Calculated properties

H-terminated Si(001)-(2×1) under +1.5% biaxial strain, reaction H* + H* → H2(g) (recombinative desorption) at the two atoms of one dimer (Si-H and Si-H), 2.44 nm² cell by transition-state theory on HSE06-D3(BJ)//r²SCAN+rVV10 with a ωB97M-V cluster correction (remark: r2SCAN+rVV10 missed its lab check on barriers) => log10(k/s⁻¹) at 400 °C -7.5, log10(k/s⁻¹) at 600 °C -2.7, log10(k/s⁻¹) at 800 °C 0.4, log10(k/s⁻¹) at 1000 °C 2.4
H/Si(001)-(2×1), H-covered everywhere but the reaction site, reaction AsH2* + H* → AsH* + H2(g) (elimination from an adsorbed fragment; the group's H leaves with the other site's H) at the two atoms of one dimer (Ge-AsH2 and Ge-H), 2.36 nm² cell by transition-state theory on HSE06-D3(BJ)//r²SCAN+rVV10 (remark: not checked against measurements; a spin crossing wasn't calculated) => log10(k/s⁻¹) at 400 °C 0.3, log10(k/s⁻¹) at 600 °C 3.5, log10(k/s⁻¹) at 800 °C 5.5, log10(k/s⁻¹) at 1000 °C 6.9
amorphous SiO2 with 4.1 OH groups per square nanometer, reaction O-H* + O-SiPh(OMe)2* → (O)2SiPh(OMe)* + MeOH (later ligand exchange; following O-H* + SiPh(OMe)3 → O-SiPh(OMe)2* + MeOH; the grafted Si is bonded to one O of the surface), 1.45 nm² cell by transition-state theory on ωB97M-V//r²SCAN+rVV10 (remark: r2SCAN+rVV10 missed its lab check on barriers; a lower path may exist; may be largely strain; one patch of a glass that a learned potential made) => log10(k/s⁻¹) at 100 °C -12.1, log10(k/s⁻¹) at 200 °C -7.0, log10(k/s⁻¹) at 300 °C -3.7, log10(k/s⁻¹) at 400 °C -1.3
Ge(110) surface with its remaining dangling bonds terminated by H, reaction PH2C(CH3)3(g) → PHC(CH3)3* + H* (dissociative adsorption) at two bonded surface atoms (bare Ge and bare Ge), 1.36 nm² cell by transition-state theory on HSE06-D3(BJ)//r²SCAN+rVV10 with a ωB97M-V cluster correction (remark: r2SCAN+rVV10 missed its lab check on barriers) => common logarithm of the rate constant in s⁻¹ for the adsorbed reactant to cross the barrier at 300 °C 1.7, common logarithm of the rate constant in s⁻¹ for the adsorbed reactant to cross the barrier at 400 °C 3.4, common logarithm of the rate constant in s⁻¹ for the adsorbed reactant to cross the barrier at 500 °C 4.6
otherwise H-passivated 4H-SiC(000-1) surface with bilayer-high steps, reaction PH2* → PH* + H* (decomposition of an adsorbed fragment; the group's H moves to a surface Si atom that is two bonds from its site) at two neighbouring atoms of a step's edge (Si-PH2 and bare Si), 2.62 nm² cell by transition-state theory on ωB97M-V//r²SCAN+rVV10 (remark: r2SCAN+rVV10 missed its lab check on barriers) => log10(k/s⁻¹) at 1100 °C 11.2, log10(k/s⁻¹) at 1350 °C 11.5, log10(k/s⁻¹) at 1600 °C 11.6
otherwise H-covered Si(001)-2×1, with one P atom just under the site, reaction SiHCl3(g) → SiHCl2* + Cl* (dissociative adsorption) at the two atoms of one dimer (bare Si and bare Si), 2.36 nm² cell by transition-state theory on rev-vdW-DF2//r²SCAN+rVV10 (remark: r2SCAN+rVV10 missed its lab check on barriers) => common logarithm of the rate constant in s⁻¹ for the adsorbed reactant to cross the barrier at 800 °C 10.1, common logarithm of the rate constant in s⁻¹ for the adsorbed reactant to cross the barrier at 1000 °C 10.3
ScF3(100) slab at its fivefold-coordinated site, ligand transfer F* + AlCl(CH3)2 → CH3* + AlFCl(CH3), which hands CH3 to a top Sc atom (originally bonded to 5 F), 1.62 nm² cell by transition-state theory on ωB97M-V//r²SCAN+rVV10 (remark: r2SCAN+rVV10 missed its lab check on barriers; a higher saddle may lie on the way; a lower path may exist; the barrier may be largely the molecule's release from another site; the products lie above the transition state) => lg(k/s⁻¹) at 150 °C, reactant already adsorbed 3.0, lg(k/s⁻¹) at 250 °C, reactant already adsorbed 4.6, lg(k/s⁻¹) at 350 °C, reactant already adsorbed 5.6
fluorinated wurtzite ZnO (10-10) surface with an F coverage of 11.9 nm⁻², ligand transfer F* + HI → I* + HF, which hands I to a top Zn atom (originally bonded to 4 F and 1 O), 1.34 nm² cell by transition-state theory on r²SCAN+rVV10 (remark: this method missed its lab check on barriers; the surface is metastable, as it has a lower form) => lg(k/s⁻¹) at 150 °C, reactant already adsorbed 11.7, lg(k/s⁻¹) at 250 °C, reactant already adsorbed 11.7, lg(k/s⁻¹) at 350 °C, reactant already adsorbed 11.8
Ge(110) surface with its remaining dangling bonds terminated by H, reaction Br* + H* → HBr(g) (recombinative desorption) at two bonded surface atoms (Ge-Br and Sn-H), 1.36 nm² cell by transition-state theory on HSE06-D3(BJ)//r²SCAN+rVV10 (remark: r2SCAN+rVV10 missed its lab check on barriers; the products lie above the transition state) => log10(k/s⁻¹) at 300 °C -2.1, log10(k/s⁻¹) at 400 °C 0.2, log10(k/s⁻¹) at 500 °C 1.8